First-principles data

PBEsol+D3(BJ) gives tetragonal LiNaSO4 [I-4] an enthalpy of formation of -1.99 eV atom⁻¹.